{"compound": "the gas-phase dissociation ZnEt(NH2) → Zn(NH2) + C2H5", "method": "CCSD(T)//ωB97X-D3(BJ)", "remark": "not checked against measurements", "bond dissociation energy (BDE) at 0 K [eV]": 3.14}
{"compound": "Al(hfac)(CH3) adsorbed on Cu(111)", "system": "hfac: hexafluoroacetylacetonate", "method": "RPBE//rev-vdW-DF2", "remark": "the same calculation in rev-vdW-DF2 missed its lab check", "E_form (ref. Al(s), CH4(g), H2O(g), HF(g), H2(g)) [eV]": 10.63}
{"compound": "electron-impact cracking of NbO(NH2)2 gas to Nb(NH2)2⁺ + O + 2e⁻", "method": "CCSD(T)//ωB97X-D3(BJ)", "remark": "not checked against measurements; some of this molecule's thresholds have a large triples correction", "thermodynamic threshold energy at 0 K [eV]": 14.35}
{"compound": "amorphous 3:1:2 indium-gallium-zinc oxide", "system": "O atom (bonded to 2 In, 1 Ga and 1 Zn at 1.86 to 2.20 Å), defect-free, melt-quenched sample 2", "method": "r2SCAN with semicore states", "remark": "such values missed their lab check; a learned potential made the glass", "C_Q(¹⁷O) [MHz]": -2.32}
{"compound": "individual Mo ad-atom on Mo(110) whose topmost layer has one in four atoms replaced by Mg", "method": "RPBE", "remark": "not checked against measurements; the added element's arrangement is assumed", "adatom migration barrier for hopping in the most favourable direction [eV]": 1.745, "energy barrier for the exchange mechanism with a surface atom [eV]": 1.777}
{"compound": "antipolar orthorhombic (Pbca) ZrO2 doped with 6.25 cat.% Si", "system": "fully relaxed Zr30Si2O64 supercell, one special quasi-random structure", "method": "DFT (r2SCAN)", "remark": "not checked against measurements", "calculated band-gap energy (counting any defect levels) [eV]": 3.98}
{"compound": "YCoGa5", "space_group": "P4/mmm", "system": "r2SCAN-relaxed structure", "method": "r2SCAN + spin-orbit coupling", "ballistic conductance per unit area across the (001) plane [×10¹⁵ S/m²]": 0.320, "ballistic conductance per unit area across the (100) plane [×10¹⁵ S/m²]": 0.476, "ballistic conductance per unit area across the (110) plane [×10¹⁵ S/m²]": 0.512, "ballistic conductance per unit area across the (101) plane [×10¹⁵ S/m²]": 0.455, "ballistic conductance per unit area across the (111) plane [×10¹⁵ S/m²]": 0.488}
{"compound": "gas-phase reaction SiH3(NiPr2) → SiH3(NHiPr) + propene", "method": "PBE0-D3(BJ)", "transition-state imaginary wavenumber (magnitude) [cm^-1]": 1250, "C···H separation in the TS structure for the bond undergoing scission [Å]": 1.666, "N···C separation in the TS structure for the bond undergoing scission [Å]": 1.687, "internuclear distance of the partially formed N-H bond in the activated complex [Å]": 1.152}